DFT results

Compound & Case & Functional & Remark & Result \\
\hline
O vacancy with added H near the amorphous Al$_2$O$_3$/amorphous InGaZn$_4$O$_7$ interface & at a depth of 0.2 Å in amorphous InGaZn$_4$O$_7$ from interface 2 & r2SCAN & one site in one model; a lower structure may be missing; the passivant doesn't stay bonded at the defect; includes a wider rearrangement of the stack; not checked against measurements & binding energy (positive if bound) relative to interstitial H 6.9 Å into the amorphous InGaZn$_4$O$_7$, Fermi level at the VBM of amorphous InGaZn$_4$O$_7$ 0.19 eV; hydrogen binding energy with respect to interstitial H 6.9 Å into amorphous InGaZn$_4$O$_7$ (positive = bound), Fermi level in the middle of the amorphous InGaZn$_4$O$_7$ band gap 0.19 eV; H dissociation energy to interstitial H 6.9 Å into a-InGaZn$_4$O$_7$, E$_F$ at the CBM of a-InGaZn$_4$O$_7$ 0.19 eV \\
amorphous Ga-Zn-O with Ga:Zn = 1:5 & Zn atom (neighbours O at 1.91, 1.95 and 2.06 Å; nearest metal Zn at 2.55 Å; 2.67 Å from the defect) with the most spin in its sphere at an O vacancy holding one H (charge 0; as H on metal; the missing O was bonded to 1 Ga and 2 Zn; nearest metals Ga at 1.6 Å, Zn at 2.1 Å, Zn at 2.9 Å, Zn at 3.1 Å and Zn at 3.5 Å) & LAK on r2SCAN geometries & a learned potential made the glass; this form is never the stable one in HSE06 & s-projected atomic spin population (PAW sphere) 0.079 electrons; p contribution to the atom's net spin in its projector augmented-wave (PAW) sphere 0.076 electrons; n$_d$↑ − n$_d$↓ in the atom's PAW sphere -0.004 electrons \\
clean TiSi$_2$(001) with the C54 structure & (1,3-cyclohexadiene)(p-cymene)ruthenium adsorbed, 1.57 nm² periodic slab, gas held at 10 Pa & transition-state theory on optB88-vdW//r2SCAN+rVV10 & not checked against measurements; the adsorbed molecule has a nearly broken bond; the slab has a lower form & log10(equilibrium coverage) of the molecularly adsorbed species at 250 °C, as a fraction of sites and with reactions neglected 0.0 \\
atomic C adlayer on Si-terminated tetragonal MoSi$_2$(112) & surface cell area 1.24 nm² & RPBE//rev-vdW-DF2 & not checked against measurements; the surface itself rearranges & average formation energy per adsorbate with respect to CH$_4$ and H$_2$ gases, 2.4 adsorbates/nm² 2.62 eV; average formation energy per adsorbate with respect to CH$_4$ and H$_2$ gases, 4.8 adsorbates/nm² 2.62 eV \\
gas-phase reaction [Pb(NMe2)2]2 → 2 Pb(NMe2)2 & - & r2SCAN-D4//PBE0-D3(BJ) & not checked against measurements & enthalpy change of dissociation at 298 K 137.1 kJ mol⁻¹ \\
the aqueous cleavage of the Ti-N bond of Ti(OOH)(OH)2-NHTi(OH)3 (a cluster model of titanium nitride in peroxide) by HF2⁻ & 3 further explicit waters, etchant at 1 mol/L, a path on which the metal first binds the new group & ωB97M-V/C-PCM//B3LYP-D4 & this method missed its lab check; the change with temperature is unreliable; the metal has fewer neighbors than in many solids, so may react far more easily than its film; the metal may hold too few waters; ωB97M-V's barriers on metals are below measured ones; forms with a further bridge, which can be much lower, were left out & decadic logarithm of the Eyring–Polanyi rate per bond in s⁻¹ at 80 °C with etchant at 1 mol dm⁻³ 8.0 \\
clean Si(001)-(2×1) apart from the reaction site & reaction I* + H* → HI(g) (recombinative desorption) at the two atoms of one dimer (Ge-I and Ge-H), 2.36 nm² surface cell & rev-vdW-DF2//r2SCAN+rVV10 & r2SCAN+rVV10 missed its lab check on barriers & forward reaction barrier, E$_a$,fwd 1.48 eV; E$_b$,rev referenced to the adsorbed products 0.03 eV; maximum uphill energy along the full pathway through desorption, from any state to any later one 1.98 eV \\
the reaction CoH* + H* → Co* + H2* on Al/Co-terminated CoAl(110) & - & harmonic transition-state theory on RPBE//rev-vdW-DF2 & may include the slab's own magnetism; the program warned about an electronic state; probably too high; only an estimate, as no saddle converged & 200 °C forward rate constant per site at unit coverages, log10(k/s⁻¹) 7.8; 300 °C forward rate constant per site at unit coverages, log10(k/s⁻¹) 9.4; 400 °C forward rate constant per site at unit coverages, log10(k/s⁻¹) 10.5; log10(k$_{rev}$/s⁻¹) at 300 °C, per site at unit coverages 13.1 \\